Relaxed structures from a DFT study of interstitial O near the interface of SiO2 on 4H-SiC(1-100)

They can include metastable forms and reference structures, such as a clean host or a free molecule. Learned potentials proposed many of the starting structures, and made any amorphous part.

A periodic cell (C160H8O139Si224, charge -2), relaxed in HSE06:
531
Lattice="12.3112 10.0772 0 -12.3112 10.0772 0 -0.1149 0.7693 25.09" pbc="T T T"
Si 4.508 5.256 0.145
C 7.799 7.113 0.066
Si -4.679 5.154 0.211
C -4.538 7.054 0.214
C -7.694 7.176 0.169
C 4.613 7.186 0.167
H -9.264 10.021 0.189
H 3.046 10.024 0.196
Si 4.541 15.344 0.195
Si 1.467 5.283 0.335
C 1.496 7.175 0.255
Si -1.498 15.205 0.302
Si -4.677 15.286 0.258
Si 1.498 15.365 0.336
C 1.503 17.256 0.254
Si -1.563 5.134 0.385
C -1.562 7.023 0.387
C -1.548 17.11 0.368
C -6.341 14.568 0.932
C -3.025 14.53 1.005
Si 3.038 2.79 1.129
Si 6.194 7.749 1.077
Si -9.247 7.755 1.143
Si -6.137 7.759 1.07
Si 3.074 7.752 1.147
Si -6.229 12.76 1.103
Si 3.033 12.856 1.141
C 6.085 14.646 1.072
Si -0.009 2.645 1.181
C -3.158 4.535 1.157
C -0.017 4.53 1.203
C 3.014 4.679 1.187
Si -3.09 7.743 1.22
Si -0.022 7.75 1.2
Si 9.215 7.738 1.194
C -9.26 9.619 1.211
C -6.136 9.633 1.18
C -3.11 9.627 1.208
C -0.066 9.624 1.218
C 3.051 9.624 1.218
C 6.174 9.656 1.178
C 9.206 9.658 1.193
Si -0.012 12.721 1.176
Si -3.095 12.753 1.192
Si 6.101 12.761 1.162
C 0.027 14.606 1.185
C 3.054 14.749 1.199
Si -0.028 17.831 1.194
C -0.067 19.714 1.212
Si -3.118 2.691 1.253
O -4.678 15.857 1.918
C 1.538 2.085 2.041
Si -7.713 10.275 2.034
Si 4.602 10.274 2.042
C -7.76 12.158 2.006
C 1.537 12.157 2.044
C 4.555 12.177 2.022
C -1.56 2.079 2.093
Si -10.803 10.27 2.053
Si -4.639 10.274 2.099
Si -1.578 10.253 2.115
Si 1.509 10.266 2.059
Si 7.674 10.258 2.104
Si 10.729 10.26 2.112
C -1.554 12.132 2.082
C -4.669 12.165 2.057
C 7.64 12.16 2.085
Si 6.224 5.261 2.786
Si -3.253 15.326 2.799
Si -6.196 5.211 2.89
Si -3.127 5.206 2.937
C -6.156 7.107 2.868
C 3.043 7.143 2.936
C 6.069 7.194 2.922
C 3.063 17.21 2.93
Si -0.021 5.196 2.968
Si 3.073 5.251 2.953
C -3.101 7.097 2.968
C -0.027 7.095 2.959
Si -0.049 15.274 2.955
Si 3.047 15.324 2.961
C -3.051 17.244 2.984
C -0.011 17.182 2.954
Si -1.56 2.701 3.848
Si 1.528 2.711 3.821
C -4.664 4.589 3.818
C -1.58 4.588 3.834
C 1.52 4.598 3.85
C 4.609 4.609 3.79
Si -7.702 7.748 3.789
Si -4.644 7.735 3.82
Si -1.56 7.726 3.848
Si 1.512 7.745 3.832
Si 7.66 7.734 3.81
Si 4.575 7.784 3.815
C -10.801 9.635 3.832
C -7.711 9.629 3.814
C 1.499 9.635 3.839
C 4.577 9.671 3.833
Si -7.723 12.808 3.786
Si -4.654 12.777 3.834
Si -1.579 12.804 3.826
Si 1.508 12.789 3.823
Si 4.57 12.784 3.81
Si 7.656 12.778 3.841
C -1.602 14.679 3.799
C 1.513 14.677 3.847
C 4.589 14.675 3.818
Si 1.518 17.822 3.827
C -4.638 9.619 3.857
C -1.571 9.607 3.869
C 7.673 9.635 3.866
C 10.756 9.642 3.875
C -4.659 14.605 3.902
Si -1.544 17.829 3.851
Si -0.018 0.194 4.729
C -0.016 2.089 4.72
Si -9.254 10.265 4.699
Si -6.186 10.263 4.709
Si -3.101 10.257 4.737
Si -0.033 10.266 4.726
Si 3.04 10.276 4.711
Si 6.125 10.266 4.714
Si 9.21 10.26 4.739
C -6.201 12.141 4.692
C -3.101 12.139 4.721
C -9.255 12.158 4.7
C -0.034 12.161 4.712
C 3.037 12.168 4.712
C 6.113 12.162 4.701
C 9.206 12.159 4.728
Si -4.651 5.224 5.593
Si -1.572 5.223 5.605
Si 1.513 5.225 5.618
Si 4.599 5.227 5.556
C -7.71 7.121 5.58
C -4.642 7.115 5.599
C -1.565 7.112 5.622
C 1.509 7.121 5.62
C 4.586 7.129 5.595
C 7.67 7.111 5.603
Si -4.645 15.283 5.598
Si -1.583 15.3 5.565
Si 1.502 15.303 5.616
Si 4.589 15.303 5.589
C -1.556 17.196 5.622
C 1.516 17.198 5.615
Si -6.186 12.785 6.446
Si -0.029 2.709 6.485
C -3.106 4.594 6.49
C -0.04 4.597 6.505
C 3.058 4.598 6.496
Si -6.177 7.745 6.475
Si -3.103 7.743 6.494
Si -0.03 7.743 6.505
Si 3.057 7.741 6.491
Si 6.135 7.739 6.47
C -9.261 9.63 6.483
C -6.178 9.628 6.486
C -3.097 9.627 6.511
C -0.032 9.63 6.504
C 3.042 9.634 6.49
C 6.131 9.632 6.488
C 9.217 9.631 6.511
Si -9.262 12.786 6.463
Si -3.1 12.786 6.481
Si -0.039 12.789 6.477
Si 3.038 12.787 6.474
Si 6.124 12.781 6.461
Si 9.211 12.782 6.494
C -6.198 14.67 6.48
C -3.093 14.672 6.501
C -0.046 14.677 6.497
C 3.052 14.676 6.502
C 6.121 14.669 6.472
Si -3.104 17.814 6.485
Si -0.03 17.818 6.504
Si 3.06 17.82 6.482
C -0.024 19.709 6.504
C -7.721 12.154 7.326
C -4.647 12.157 7.349
C 4.587 12.156 7.328
C -1.558 2.088 7.398
C 1.502 2.08 7.358
Si -10.801 10.263 7.372
Si -7.72 10.262 7.35
Si -4.639 10.266 7.366
Si -1.561 10.268 7.394
Si 1.504 10.265 7.375
Si 4.588 10.259 7.352
Si 7.673 10.261 7.367
Si 10.754 10.265 7.393
C -1.561 12.165 7.398
C 1.492 12.159 7.359
C 7.664 12.156 7.355
C -6.167 7.116 8.248
C 6.143 7.117 8.249
Si -6.193 15.301 8.23
Si 6.122 15.302 8.233
Si -3.102 5.228 8.263
Si -0.049 5.226 8.28
Si 3.056 5.223 8.275
C -3.101 7.12 8.273
C -0.04 7.119 8.294
C 3.057 7.118 8.28
Si -3.097 15.305 8.259
Si -0.053 15.303 8.274
Si 3.052 15.302 8.28
C -3.098 17.199 8.272
C -0.035 17.196 8.294
C 3.063 17.196 8.274
Si 1.489 2.698 9.12
C -4.656 4.595 9.097
C 1.489 4.588 9.149
Si -7.689 7.733 9.139
Si 4.622 7.731 9.139
Si 7.675 7.746 9.145
Si -4.637 7.75 9.148
C -7.714 9.616 9.121
C -4.63 9.634 9.143
C 4.595 9.616 9.122
C 7.682 9.633 9.143
Si -7.717 12.784 9.07
Si -4.647 12.788 9.109
Si 1.484 12.776 9.12
Si 4.592 12.782 9.074
Si 7.664 12.784 9.115
C -4.655 14.674 9.096
C 1.487 14.666 9.149
Si -1.558 2.713 9.18
C -1.584 4.605 9.212
C 4.606 4.595 9.171
Si -1.582 7.75 9.182
Si 1.511 7.743 9.153
C -10.808 9.63 9.156
C -1.555 9.638 9.177
C 1.498 9.63 9.158
C 10.759 9.638 9.176
Si -1.56 12.792 9.178
C -1.581 14.683 9.218
C 4.608 14.671 9.168
Si -1.58 17.825 9.18
Si 1.513 17.82 9.151
C -9.258 12.123 9.907
C 3.051 12.124 9.906
Si -9.25 10.228 10.002
Si 3.059 10.227 10.002
Si -6.182 10.266 9.984
Si -3.095 10.277 10.039
Si 6.129 10.264 9.984
Si 9.217 10.274 10.038
C -6.201 12.148 9.951
C 6.109 12.147 9.952
C -3.116 12.159 10.015
C 9.196 12.157 10.016
C -0.013 2.098 10.105
Si -0.024 10.272 10.081
C -0.015 12.175 10.106
Si -0.022 20.347 10.079
Si -4.663 5.235 10.837
Si -4.663 15.312 10.835
Si 1.48 5.236 10.91
C -7.644 7.114 10.928
C -4.631 7.135 10.935
C 1.515 7.126 10.932
C 4.665 7.114 10.93
C 7.68 7.135 10.934
Si 1.48 15.313 10.91
C 1.518 17.203 10.932
Si 4.646 5.22 10.972
Si -1.596 5.257 11.012
C -1.603 7.151 10.992
Si -1.595 15.334 11.015
Si 4.648 15.298 10.972
C -1.601 17.229 10.993
Si -9.276 12.777 11.598
Si 3.034 12.777 11.598
C 3.031 4.588 11.736
Si -6.243 12.755 11.697
Si 6.068 12.753 11.699
C 3.033 14.664 11.734
C -3.193 4.565 11.777
Si 3.109 7.695 11.767
Si -6.136 7.808 11.825
Si -0.032 7.763 11.803
Si 6.175 7.806 11.822
C -9.236 9.569 11.788
C 3.074 9.569 11.787
C -6.173 9.681 11.753
C -3.09 9.698 11.832
C 6.138 9.68 11.753
C 9.222 9.698 11.831
Si -3.103 12.765 11.781
Si 9.209 12.763 11.782
C -6.105 14.627 11.847
C -3.193 14.644 11.78
C 6.207 14.626 11.848
Si -0.032 17.837 11.805
Si 3.111 17.773 11.767
Si -0.013 2.752 11.914
C -0.048 4.649 11.922
Si -3.139 7.822 11.867
C -0.02 9.627 11.881
Si -0.014 12.829 11.915
C -0.046 14.726 11.926
Si -3.139 17.898 11.865
C -0.018 19.703 11.881
C 1.615 2.052 12.644
Si -7.719 10.283 12.638
Si 4.592 10.281 12.637
C 1.614 12.13 12.644
C -7.796 12.172 12.578
C -4.709 12.202 12.625
C 4.514 12.171 12.578
C 7.603 12.201 12.625
C -1.576 2.088 12.704
Si -10.74 10.224 12.679
Si 1.57 10.224 12.679
Si -4.663 10.336 12.658
Si 7.649 10.334 12.657
C -1.578 12.166 12.706
Si -1.55 10.295 12.783
Si 10.762 10.294 12.781
O -3.617 4.942 13.132
O -3.619 15.019 13.135
O 3.274 6.923 13.222
O 3.283 17.001 13.221
O -0.078 7.104 13.305
O -0.076 17.177 13.307
Si 2.98 5.334 13.435
Si 2.986 15.412 13.434
O -5.926 7.512 13.457
O 6.384 7.51 13.454
O -3.342 7.573 13.501
Si -5.161 14.522 13.504
Si 7.154 14.522 13.504
O -3.342 17.649 13.498
Si 0.077 5.509 13.603
Si 0.082 15.582 13.608
H -1.644 2.477 13.729
H -1.646 12.557 13.729
O 2.122 2.525 13.926
O 2.121 12.605 13.925
O -4.998 12.912 13.864
O 7.315 12.912 13.864
H -7.679 9.836 14.045
H 4.632 9.835 14.044
Si -8.55 12.858 14.107
Si 3.76 12.858 14.106
O 1.556 5.247 14.182
O -10.58 9.725 14.215
O -4.702 9.735 14.176
O 1.732 9.723 14.213
O 7.609 9.732 14.174
O 1.565 15.327 14.183
O 3.991 4.405 14.313
Si -4.653 8.11 14.326
Si 7.656 8.106 14.322
O 3.998 14.481 14.31
O -1.491 9.837 14.361
O 10.821 9.838 14.359
O -5.671 5.119 14.844
O -0.928 5.104 14.8
O -5.688 15.192 14.84
O -0.911 15.164 14.811
O -8.114 12.168 15.475
O 4.191 12.168 15.476
O 2.797 7.749 15.742
Si 1.768 9.009 15.657
O 2.79 17.826 15.739
Si 1.763 19.086 15.657
O -4.649 7.842 15.922
O 7.654 7.832 15.915
Si -1.12 9.425 15.886
Si -1.127 19.496 15.884
O 0.242 8.538 15.955
O 0.238 18.614 15.953
O -1.279 3.093 16.418
Si -0.975 4.681 16.357
O -7.237 6.415 16.441
Si -0.963 14.764 16.376
Si -6.203 15.243 16.366
Si 6.107 15.245 16.363
O 5.081 6.418 16.454
O -1.283 13.181 16.469
O -2.346 8.691 16.607
O -2.354 18.755 16.594
O -10.022 10.1 16.747
O 2.294 10.105 16.74
Si -8.322 7.533 16.821
Si 3.993 7.536 16.828
O -0.788 10.708 16.787
O 11.509 10.698 16.796
Si -8.114 12.92 16.907
Si 4.202 12.922 16.907
O 5.489 13.869 16.943
O -6.832 13.874 16.954
O 2.947 3.848 17.092
O 0.446 4.925 17.13
O -2.189 5.43 17.094
O -7.681 9.029 17.074
O 4.633 9.034 17.078
O 2.963 13.939 17.103
O 0.46 15.008 17.148
O -2.173 15.534 17.095
O -4.891 5.283 17.245
Si -3.797 8.362 17.239
Si 8.507 8.354 17.23
O -4.874 15.341 17.227
Si -0.622 2.042 17.456
Si -0.602 12.116 17.476
O 0.925 2.426 17.715
Si -8.711 10.151 17.709
Si 3.601 10.155 17.709
O 0.947 12.505 17.71
Si 1.527 3.926 17.836
Si 1.542 14.005 17.848
O -8.123 11.649 17.915
O 4.192 11.652 17.915
Si -3.52 5.53 18.008
O -4.522 9.639 17.979
O 7.782 9.635 17.96
Si -3.512 15.606 18.002
O 3.263 7.122 18.216
O 3.264 17.191 18.211
O -3.628 7.14 18.326
O -3.64 17.215 18.321
O -1.306 2.178 18.902
O -1.253 12.209 18.939
O -3.456 4.367 19.149
O -3.433 14.432 19.129
O -9.1 9.599 19.181
O 3.201 9.61 19.178
O 1.807 4.343 19.366
O 1.822 14.402 19.384
Si -4.292 10.21 19.52
Si 8.025 10.198 19.501
Si -8.954 8.021 19.554
Si 3.353 8.033 19.557
O 9.602 9.797 19.606
O -2.723 9.799 19.653
O -4.425 11.868 19.794
O 7.881 11.861 19.773
O -7.469 7.773 20.122
O 4.835 7.794 20.127
Si -3.763 13.346 20.324
Si 8.538 13.324 20.315
O -0.567 18.263 20.316
O -0.594 8.198 20.354
Si -1.045 2.182 20.503
O 2.098 7.638 20.464
O -5.297 9.314 20.483
O 7.023 9.319 20.47
Si -1.03 12.254 20.544
O 2.116 17.698 20.474
Si -1.605 19.465 20.715
Si -1.635 9.388 20.772
Si 1.19 4.364 20.862
Si 1.219 14.426 20.886
O 0.165 3.124 20.978
O 0.396 5.773 21.031
O 11.56 10.745 20.989
O 0.199 13.18 21.018
O 0.42 15.834 21.049
O -2.422 2.791 21.083
Si 0.63 7.377 21.074
Si -6.197 8.06 21.076
Si 6.115 8.072 21.078
O -0.789 10.742 21.073
O -2.406 12.892 21.085
Si 0.637 17.441 21.07
O 6.932 6.685 21.235
O -5.373 6.671 21.251
O -4.528 14.286 21.42
O 7.769 14.254 21.437
O 2.389 4.147 21.947
O 9.744 8.989 21.924
O -2.62 8.947 21.962
O 2.444 14.226 21.959
Si -4.513 5.638 22.18
Si -4.52 15.745 22.198
O -3.076 16.538 22.343
O -3.07 6.407 22.352
O -6.848 8.312 22.522
O 5.463 8.362 22.514
O 0.642 7.91 22.581
O 0.631 17.991 22.571
Si -2.927 7.863 23.088
O -9.376 8.962 23.138
O 2.942 8.985 23.142
Si -2.934 18.004 23.055
Si 2.691 4.522 23.497
Si 2.756 14.586 23.513
Si -7.839 8.905 23.631
Si 4.481 8.93 23.642
O -4.989 5.459 23.73
O 3.995 5.484 23.702
Si 1.419 8.793 23.673
O -11.548 10.3 23.704
O 0.774 10.3 23.71
O -7.328 10.454 23.746
O -5.002 15.561 23.714
Si 1.405 18.868 23.669
O 7.996 8.364 23.816
O 4.981 10.495 23.757
O 4.114 15.482 23.772
O 1.384 5.394 23.928
O -4.302 8.2 23.923
O -4.654 10.896 23.88
O -1.805 10.889 23.919
O 7.65 11.025 23.883
O 10.497 10.965 23.907
O 1.485 15.513 23.917
H -1.422 15.661 23.963
H -1.635 5.484 24.066
O -1.658 8.084 24.068
O -1.677 18.223 24.059
Si -0.33 1.036 24.59
O 2.856 3.278 24.567
Si -0.325 11.099 24.595
Si -6.124 11.15 24.571
Si -3.235 11.224 24.622
Si 6.176 11.2 24.584
Si 9.075 11.295 24.629
O 2.859 13.339 24.582
O -6.348 12.743 24.735
O -0.089 2.652 24.791
O -0.092 12.715 24.787
O -3.226 12.829 24.803
O 5.949 12.81 24.77
O 9.098 12.919 24.838
